Simulation summary

DFT-PBEsol gives an atomically thin sheet of Br2 Hf1 N2 Zr1 (+3% uniaxial strain in its plane, at right angles to a shortest lattice vector) a harmonic average of the effective mass of holes over crystal directions of 1.296 m0, a strain energy per atom of 6.832 meV per atom and a uniaxial stress as force per unit width (positive for tension) of 3.967 N/m.
PBE+D3(BJ) gives CuAu-ordered GaInP2 [P-4m2] a mean atomic volume of 22.9 Å³/atom.
PET-OMAD-S (machine-learned potential) gives O5 Ta2 [Cmmm, No. 65] (+1% uniaxial strain along [010]) (remark: without LO-TO splitting) a highest Γ-point phonon frequency of 816 1/cm.
EAM (force field) gives Co2 Fe5 [Fmmm, No. 69] a mean atomic volume of 11.5 Å³/atom.
revPBE+D3(BJ) predicts that Ge1 O8 Si1 Sn2 [P2/m, No. 10] (remark: without LO-TO splitting) has a highest Γ-point phonon frequency of 840 1/cm.
SevenNet-0 (machine-learned potential) gives Ge1 Si9 [R3m, No. 160] (+1% uniaxial strain along [1-100]) a mean atomic volume of 20.8 Å³/atom.
GFN1-xTB (tight binding) gives Mo1 Nb2 Se8 W1 [Pmm2, No. 25] (-2.25% uniaxial strain along [001]) a mean atomic volume of 18.1 Å³/atom.
PET-MAD-S 1.6 (machine-learned potential) gives Hf3 Ru2 [P63/m, No. 176] a bulk elastic modulus of 143 GPa.
DFT (LDA) predicts that Pb2TiZrO6 [Pmm2] (remark: doubtful) has a harmonic average of the effective mass of holes over crystal directions of 0.488 m0.
SevenNet-l3i5 (machine-learned potential) gives Ag1 Al1 S1 Te1 [R3m, No. 160] a second-order elastic constant C11 of 84.94 GPa, a second-order elastic constant C12 of 61.01 GPa, a second-order elastic constant C13 of 48.27 GPa, a second-order elastic constant C33 of 88.43 GPa and a second-order elastic constant C44 of -19.86 GPa.
DFT-PBEsol gives Ba2 Cu3 La1 O7 [Pmmm, No. 47] a maximum first-shell bond length around lanthanum of 2.500 Å.
PBE+rVV10L gives S2 Se2 V1 W1 [P3m1, No. 156] (+2% biaxial strain in the (0001) plane) a D(E) averaged from about 0.2 eV below to about 0.2 eV above EF of 0.261 states/eV per atom, a spin polarisation near the Fermi level of -55.21 % and a maximum spin magnetic moment on a single atom of 0.785 μB.
GLLB-SC gives Bi3 Ge1 Sb1 Te7 [P3m1, No. 156] (+2.4% biaxial strain in the (0001) plane, other dimensions held) a calculated Eg of 0.92 eV.
HSE06+D3(BJ) gives a sheet of Hf3TiS8 (+2% biaxial strain in its plane) a calculated Eg of 1.64 eV.
DFT-r2SCAN predicts that Ge1 O8 Si3 [C2/m, No. 12] has a harmonic average of the effective mass of holes over crystal directions of 1.268 m0.
DFT (LDA) gives Re3Mn3Sn2 [Pm] a mean atomic volume of 14.2 Å³/atom.